CoNi₂Pd [No. 123], under biaxial strain of +2% in the (001) plane by GGA-PBEsol -> orbital part of the moment on the most strongly magnetic element 0.079 μB, E(ε) − E(0) 6.423 meV per atom, avg. in-plane stress (+ = tension) 4.241 GPa
CoPd [No. 166], P = 9 GPa by DFT-LDA -> orbital part of the moment on the most strongly magnetic element 0.108 μB
Mn₃Si [No. 194] by r²SCAN (remark: not the ground state; doubtful) -> orbital part of the moment on the most strongly magnetic element -0.001 μB
Fe₇Si [No. 139] by DFT-LDA -> orbital part of the moment on the most strongly magnetic element 0.039 μB, ν_H 0.297, longitudinal wave velocity of the polycrystalline aggregate 6.953 km s⁻¹, polycrystalline shear wave velocity 3.733 km s⁻¹, Debye temperature from elastic constants 570.2 K
MnIrCoAl [No. 129] by rVV10 -> orbital part of the moment on the most strongly magnetic element 0.063 μB, ν_H 0.308, longitudinal wave velocity of the polycrystalline aggregate 5.460 km s⁻¹, polycrystalline shear wave velocity 2.873 km s⁻¹, Debye temperature from elastic constants 405.7 K
MnRuGe [P63/mmc] by r²SCAN (remark: doubtful) -> orbital part of the moment on the most strongly magnetic element 0.011 μB
full-Heusler ZrCo₂Ga, under biaxial strain of +2% in the (001) plane by GGA-PBEsol -> orbital part of the moment on the most strongly magnetic element 0.024 μB, E(ε) − E(0) 8.237 meV per atom, avg. in-plane stress (+ = tension) 4.815 GPa
Heusler MnCo₂Ge by DFT-LDA -> orbital part of the moment on the most strongly magnetic element 0.018 μB
VMnAl₂ [No. 123], under biaxial strain of -3% in the (001) plane by GGA-PBEsol -> orbital part of the moment on the most strongly magnetic element 0.019 μB, E(ε) − E(0) 10.94 meV per atom, avg. in-plane stress (+ = tension) -5.865 GPa
ReFe₂Si₃ [No. 65], at the lattice parameters of MnFe₂Si₃ by r²SCAN (remark: doubtful) -> orbital part of the moment on the most strongly magnetic element 0.027 μB
Mn₂AlGa [No. 123] by DFT-LDA -> orbital part of the moment on the most strongly magnetic element 0.041 μB
CrCu₂ZnN [No. 123], under biaxial strain of -3% in the (001) plane by r²SCAN (remark: doubtful) -> orbital part of the moment on the most strongly magnetic element -0.013 μB, E(ε) − E(0) 18.89 meV per atom, avg. in-plane stress (+ = tension) -9.366 GPa